DFT results

formula, symmetry, method, remark, net spin moment [μ_B/atom]
Cs4Mg3F10, I4/mmm, DFT-r2SCAN, -, 0.00
TlFeO2, I-42d, DFT-r2SCAN, -, 0.00
Na2AuBi, F-43m, DFT-r2SCAN, -, 0.00
Si6C8N3F15, P3, r²SCAN+rVV10, -, 0.00
CuMnO3F, Imma, DFT-r2SCAN, -, 0.00
Ba2Mn2CuAlAs4, P-4m2, DFT-r2SCAN, -, 0.00
Pt2TeI2, I-4m2, r²SCAN+D4, -, 0.00
CaCrF4, P-1, r²SCAN+U, -, 0.00
Be5Ge3Si2N10, P1, DFT-PBE, -, 0.00
ErCl3, C2/m, optB86b-vdW, 4f moments left out, 0.00
Li2YbPb, Fm-3m, DFT-r2SCAN, -, 0.00
YIr4B4, P42/n, DFT-r2SCAN, -, 0.00
Y2TeSe2, Immm, DFT-HSE06, -, 0.00
BaCuGe3, I4mm, DFT-r2SCAN, -, 0.00
HoLuS2, R-3m, DFT-PBE, 4f moments left out, 0.00
K4BiBr, I41/amd, r²SCAN+rVV10, -, 0.00
Ca2Co3Ge5, C2/c, DFT-r2SCAN, -, 0.00
K2FeIO6, R3, DFT-r2SCAN, -, 0.00
TlCrO2, R-3m, r²SCAN+rVV10, -, 0.71
VCr2Os2, I4/mmm, DFT-PBE, -, 0.00
CsAgFeF6, C2/c, r²SCAN+U, -, 0.00
Cs3Mo2Br9, P-3m1, r²SCAN+U, -, 0.00
Hg2NiWO6, Imm2, DFT-r2SCAN, -, 0.00
LiSc2CoSi2, P-62m, DFT-r2SCAN, the magnetic order is undecided, 0.00